Calculated properties

Crystal & Symmetry & Case & Functional & Remark & Result \\
\hline
decomposition of surface-bound CH3OH to surface-bound CH2OH and H on Rh(211) with 9.4 coadsorbed CO per nm² & - & lateral cell area: 1.07 nm² & RPBE//rev-vdW-DF2 & not checked against measurements & surface reaction energy ΔE, each adsorbate in its own cell 1.01 eV \\
platinum dialuminide & Fm-3m & vacancy-mediated migration of vanadium, replacing aluminum, with an aluminum-site vacancy as its partner & r²SCAN & - & Q_B(V, TS) from Bader charge analysis 1.13 e; local magnetic moment on V in the transition state 2.07 μ_B; transition-state relaxation volume -2.3 Å3; shortest V-Pt interatomic distance at the saddle point 2.55 Å; shortest V-Al interatomic distance at the saddle point 2.90 Å \\
Ti2AlC & P63/mmc & rhodium-for-aluminum substitution & PBEsol on r2SCAN geometries & not checked against measurements & solution energy of Rh relative to bulk Rh and bulk Al 0.71 eV \\
hafnium carbide & Fm-3m & aluminum-for-carbon substitution & r²SCAN & - & net Bader charge of aluminum -0.19 e; magnetic moment on the Al atom 0 μ_B; defect relaxation volume 12.4 Å3; shortest aluminum-hafnium distance 2.53 Å \\
amorphous indium-zinc oxide (1:3 In:Zn) & - & O atom (bonded to 2 In and 2 Zn; 2.99 Å from the defect) at interstitial H (charge +1; as a hydroxyl; nearest metals Zn at 2.4 Å, Zn at 2.4 Å, Zn at 2.6 Å, Zn at 2.6 Å and In at 2.6 Å) & r²SCAN & such values missed their lab check; a learned potential made the glass & ¹⁷O quadrupole coupling constant (C_Q) 2.76 MHz; η (EFG) 0.57 \\
Ir atom dissolved interstitially in amorphous SiOCN with 11% H content & - & q = +2, midgap Fermi level, mean over the most stable site in each supercell & DD-PBE0 on r2SCAN geometries & not checked against measurements; the glass is a bond-switching model & dissolution energy with respect to a free Ir atom -0.48 eV \\
amorphous SiO2 with 4.1 OH per nm² & - & etch step (*O)3SiF + PF5(g) → (*O)2SiF2 + *OPF4 (PF5 breaking the Si-O back bond), at the Si that starts bonded to F at 1.58, O at 1.60, O at 1.61 and O at 1.63 Å, whose 1.60 Å bond breaks, 1.45 nm² cell & r2SCAN+rVV10 & one patch of a glass that a learned potential made; one site of one small amorphous model; the reference surface relaxed to a lower form; the surface is metastable, as it has a lower form & computed pre-reaction bandgap of the thin slab with surface states 6.22 eV; computed transition-state bandgap of the thin slab with surface states 6.05 eV; computed bandgap of the thin slab with surface states in the adsorbed-product configuration 6.31 eV \\
formation of CH3N* and H* from adsorbed CH3NH on (010)-oriented ScSi with Sc/Si surface termination (Miller indices for c < a < b) & - & - & optB88-vdW//rev-vdW-DF2 & not checked against measurements & surface reaction energy ΔE, each adsorbate in its own cell 0.40 eV \\
bare Mo(110) surface & - & band of the C-C stretch of CH2 bonded to C and Ru (mixed with the C-C stretch of CH3 bonded to C; one mode per cell) at the reacting site after the step Ru(dmbd)(CO)3 → Ru(dmbd)(CO)2* + CO* (dmbd = 2,3-dimethylbutadiene), A_cell = 1.1 nm² & GGA-PBEsol & such values missed their lab check in r2SCAN+rVV10; the product may have lower forms & harm. freq. 1270 1/cm \\
Ni(CH2CHCH) adsorbed on Ni-terminated δ-Ni2Si(100) (axes b < a < c) precovered with 8.6 SiCl per nm² & - & 1.05 nm² cell & rev-vdW-DF2 & the layer rearranges into a higher form than its reference, and a lower one may exist; the layer has a lower arrangement that the search missed & net Bader charge of the adsorbate -0.98 e; work function shift upon adsorption -0.04 eV; maximum harmonic vibrational wavenumber of the adsorbate 3167 1/cm \\
monolayer Al2Te3 in the α-In2Se3 structure & - & relaxed starting from the polar arrangement, bottom metal 4-fold, top metal 6-fold coordinated & GGA-PBEsol & not checked against measurements & a-axis lattice constant 4.064 Å; vertical centre-to-centre distance between the highest and lowest atoms 6.86 Å; z_X,mid − (z_M1 + z_M2)/2 0.441 Å; 2D electric polarization along the upward surface normal -11.55 pC/m; voltage of the top-side vacuum with respect to the bottom-side vacuum -1.304 V \\
aqueous Ti(OH)F2-OTi(OH)3 + HCl reaction (Ti–O cleavage, TiO2 cluster model) & - & route starting with metal binding of the new group, in 1 M pre-associated etchant with 3 extra explicit solvent waters & ωB97M-V/SMD//B3LYP-D4 & this method missed its lab check; the vibrations don't confirm a saddle; the metal has fewer neighbors than in many solids, so may react far more easily than its film; the metal may hold too few waters; ωB97M-V's barriers on metals are below measured ones; forms with a further bridge, which can be much lower, were left out & Gibbs free energy of activation ΔG‡ at 25 °C for the greatest climb from the reactants or any previously reached minimum (whether or not on the path) 46.7 kJ/mol; log10 of the Eyring rate constant per bond (s⁻¹) at 25 °C and 1 M preassociated etchant 4.6 \\
SrTiO3 (amorphous) & - & reaction Sr-O + H2 → Sr-H + H-O of one molecule with one Sr-O bond, one 2.48 Å bond taken as typical, Sr (attacked, 6 O neighbours) and O (leaving, 1 Ti and 3 Sr neighbours at 99°, 110° and 149° to the bond), once reacted & r2SCAN+rVV10 & a learned potential made the glass; other bonds change too; reducing the cations instead may be far more favourable; the attacked bond doesn't fully break & distance of the departing oxygen atom from the attacked strontium atom 2.58 Å; distance of the molecule's attacking hydrogen atom from the attacked strontium atom 2.46 Å; H–H separation between the attacking and transferring atoms of the molecule 3.19 Å; distance between the leaving-group oxygen and the transferring hydrogen 0.98 Å \\
amorphous indium-gallium oxide (1:5 In:Ga) & - & Ga atom (bonded to 4 O; 2.98 Å from the defect) at an O vacancy with two H 4.0 and 5.8 Å away (charge +2; as one H on metal and a hydroxyl; the missing O was bonded to 3 Ga; the metals nearest to the vacant site are Ga at 2.1 Å, Ga at 2.2 Å, Ga at 2.6 Å, Ga at 2.8 Å and Ga at 3.0 Å) & r²SCAN & not checked against measurements; a learned potential made the glass; includes a lasting rearrangement of the glass; without the cell's charged background, about 0.2 eV higher per unit of positive charge; with the core hole its sign may differ & initial-state ΔBE(Ga 1s) vs. the Ga mean in the defect-free film 0.36 eV; initial-state gallium 1s core-electron binding energy minus that of the same atom without the defect 0.38 eV \\
zirconium carbide & Fm-3m & vacancy-mediated migration of iron, replacing zirconium, with a zirconium-site vacancy as its partner & PBEsol on r2SCAN geometries & the same calculation in r2SCAN missed its lab check; a lower path may be missing & activation energy for diffusion with a frozen-in vacancy concentration 2.31 eV \\
monoclinic zirconia & P21/c & ruthenium-for-zirconium substitution, charge +2, spin 1, about C1 symmetry, nucleus: Zr with 7 O at 2.04 to 2.27 Å, 3.45 Å from the atom with the most spin & HSE & the ground state is unsure & atomic spin population (Voronoi partitioning) 0.002 electrons; s contribution to the site's PAW-sphere spin magnetisation 0.001 electrons; integrated p spin density inside the atomic PAW sphere 0.001 electrons \\
bilayer of GaSe-type In2SeTe (Se-In-In-Te from the bottom) in AbbA AbbA stacking & - & stacking sequence read from the bottom up, capital letters denote anions & HSE06-D3(BJ) on r2SCAN+rVV10 geometries & not checked against measurements & change in electrostatic potential from the bottom vacuum to the top vacuum 574.2 mV \\
OH adsorbate on Ir(211) predosed with 1.6 hfac per square nanometre & - & 1.82 nm² cell, hfac: hexafluoroacetylacetonate & r2SCAN+rVV10//rev-vdW-DF2 & the same calculation in rev-vdW-DF2 missed its lab check on clean surfaces; the clean surface's cell may differ in width & shift in adsorption energy vs. the clean surface (positive if weaker) 0.05 eV \\
zinc blende gallium arsenide & F-43m & complex of the hydrogen interstitial and a copper-for-gallium substitution, spin magnetic moments of 1 and 0 μB in charge states 0 and -1, respectively & HISS & from an extrapolated curve; such barriers missed their lab check, and real ones can be far lower & hole capture barrier E_b (classical, CCD, initial charge state q = -1) 0.04 eV; non-radiative hole-capture barrier by Marcus theory, starting from charge state -1 0.03 eV \\
reaction Ru(EtCp)2* → Ru(cyclo[C(CHCH3)CHCHCHCH])(EtCp)* + H* on Ru(0001) precovered with 3.8 CO per nm² & - & lateral cell area: 1.59 nm² & harmonic transition-state theory on rev-vdW-DF2 & this method missed its lab check on clean surfaces' barriers; may be too fast, as any rise to the separated fragments isn't counted & log10 of the forward rate constant in s⁻¹ at 200 °C 9.5; log10 of the forward rate constant in s⁻¹ at 300 °C 10.1; log10 of the forward rate constant in s⁻¹ at 400 °C 10.5 \\
borophosphosilicate glass (BPSG) with 3 B and 2 P atoms per 14 Si atoms (Si28B6P4O75 cell) & - & one HF molecule, at one cell's bottleneck, in a ring of 7 Si, 1 B, 3 P and 11 O atoms, centred 2.33 Å from the nearest atom of the undisturbed glass, closest contact H to O 1.65 Å & r2SCAN on r2SCAN+rVV10 geometries & not checked against measurements; the glass is a bond-switching model; for the intact gas, which may also react with the glass & gas permeation barrier, taken as the maximum insertion energy along the easiest path through the glass with respect to the free gas -0.06 eV; E_TS − E_min for diffusion (TS: highest point of the easiest path through the glass, min: lowest-energy site) 0.70 eV \\
amorphous Ga-Zn oxide (Ga:Zn = 2:1) & - & H atom (neighbours Ga at 1.69 Å (which has 2 O), Zn at 1.83 Å (4 O); nearest O at 2.58 and 2.77 Å) at an O vacancy holding one H (charge 0; as H on metal; the missing O was bonded to 2 Ga and 1 Zn; nearest metals Zn at 1.7 Å, Ga at 2.1 Å, Ga at 2.5 Å, Ga at 3.0 Å and Ga at 3.2 Å) & HSE06 on r2SCAN geometries & a learned potential made the glass; it may ionize in a larger cell; this form is never the stable one in HSE06 & atomic s spin population ρ_s in the PAW sphere 0.026 electrons \\
gaseous Si(iBu)F2 & - & name: difluoro(isobutyl)silicon & binary-encounter-Bethe (BEB) theory on G0W0 levels//ωB97X-D3(BJ) & not checked against measurements & total ionisation cross section σ_ion for 10 eV electrons 0.110 Å²; total ionisation cross section σ_ion for 12 eV electrons 0.307 Å²; total ionisation cross section σ_ion for 15 eV electrons 1.44 Å²; total ionisation cross section σ_ion for 20 eV electrons 4.69 Å²; total ionisation cross section σ_ion for 30 eV electrons 10.0 Å²; total ionisation cross section σ_ion for 50 eV electrons 14.7 Å² \\
complex of Rh(C2H5)F5 with Zn(C2H5)F formed when RhF6 and Zn(C2H5)2 exchange ligands in the gas phase & - & multiplicity = 4 & ωB97X-D3(BJ) & - & S − ΣS(free reactants) at 298 K, 1 bar -122.7 J/(mol K); fluorine–zinc interatomic distance (shorter additional reactant–reactant bond) 1.89 Å; Mayer BO (F-Zn, shorter additional reactant–reactant bond) 0.48; fluorine–zinc interatomic distance (longer additional reactant–reactant bond) 2.08 Å; F-Zn Mayer bond index for the longer of the additional bonds between the reactant fragments 0.25; Hirshfeld charge of the first reactant fragment -0.85 e \\